According to r²SCAN + T-matrix and Boltzmann transport, a phosphorus dopant on an oxygen site (P_O) in rutile SnO2 (charge state +3, off-site P (interstitial–vacancy-like), free-carrier scattering neglected, defect concentration 1×10²⁰ cm⁻³, directionally averaged) (remark: this method missed its lab check on dopants that give free carriers; the defect's scattering is probably a little low) has a lattice thermal conductivity at 200 K of 26.8 W/(m K), a lattice thermal conductivity at 400 K of 16.8 W/(m K) and a lattice thermal conductivity at 600 K of 12.6 W/(m K).

At the HSE06 (partly with r²SCAN force constants) + T-matrix and Boltzmann transport level, interstitial Fe in monoclinic ZrO2 in P21/c (charge +3, 3 unpaired electrons, no free-carrier scattering, 1e20 defects/cm³, averaged over directions) (remark: the same calculation in r2SCAN missed its lab check on dopants that give free carriers; the defect's scattering is probably a little low; leaves out scattering by the defect's spin or reorientation; the host's anharmonic force constants fit less well than usual) shows a lattice thermal conductivity at 200 K of 12.6 W/(m K), a lattice thermal conductivity at 400 K of 6.87 W/(m K) and a lattice thermal conductivity at 600 K of 4.96 W/(m K).

At the r²SCAN + T-matrix and Boltzmann transport level, interstitial carbon (C_i) in beta-Ga2O3 (q = +4, defect density 1×10²⁰ cm⁻³, without phonon-carrier scattering, orientational average) (remark: this method missed its lab check on dopants that give free carriers; the defect's scattering is probably a little low) shows a lattice thermal conductivity at 200 K of 12.3 W/(m K), a lattice thermal conductivity at 400 K of 7.85 W/(m K) and a lattice thermal conductivity at 600 K of 5.91 W/(m K).

According to r²SCAN + T-matrix and Boltzmann transport, an aluminum dopant on a carbon site (Al_C) in 4H-SiC in P63mc, #186 (4H, h-site C, charge +3, 2 unpaired electrons, Al off-site, interstitial-plus-vacancy-like, no free-carrier scattering, 1×10²⁰ cm⁻³, direction-averaged) (remark: this method missed its lab check on dopants that give free carriers; the defect's scattering is probably a little low; leaves out scattering by the defect's spin or reorientation) has a lattice thermal conductivity at 200 K of 258 W/(m K), a lattice thermal conductivity at 400 K of 114 W/(m K) and a lattice thermal conductivity at 600 K of 79.1 W/(m K).

At the PBEsol (partly with r²SCAN force constants) + T-matrix and Boltzmann transport level, the Sb vacancy in GaSb (+3 charge state, 1 × 10²⁰ defects per cm³, excluding phonon scattering by free carriers) (remark: the same calculation in r2SCAN missed its lab check on dopants that give free carriers; the defect's scattering is probably a little low; the host's gap nearly or wholly closes in this functional; a lower structure may have been missed; this charge state may not be the stable one) shows a lattice thermal conductivity at 200 K of 10.6 W/(m K), a lattice thermal conductivity at 400 K of 6.89 W/(m K) and a lattice thermal conductivity at 600 K of 5.16 W/(m K).

According to r²SCAN + T-matrix and Boltzmann transport, H on N's site in BN in F-43m (neutral, H relaxed off the site, 1e20 defects/cm³) (remark: this method missed its lab check) has a lattice thermal conductivity at 200 K of 459 W/(m K), a lattice thermal conductivity at 400 K of 242 W/(m K) and a lattice thermal conductivity at 600 K of 209 W/(m K).

At the HSE06 (partly with r²SCAN force constants) + T-matrix and Boltzmann transport level, a germanium dopant on a zinc site (Ge_Zn) in ZnSe (+2 charge state, 1 × 10²⁰ defects per cm³, excluding phonon scattering by free carriers) (remark: the same calculation in r2SCAN missed its lab check on dopants that give free carriers; the defect's scattering is probably a little low; the change in the bonds probably reaches beyond the atoms calculated) shows a lattice thermal conductivity at 200 K of 20.1 W/(m K), a lattice thermal conductivity at 400 K of 10.3 W/(m K) and a lattice thermal conductivity at 600 K of 6.70 W/(m K).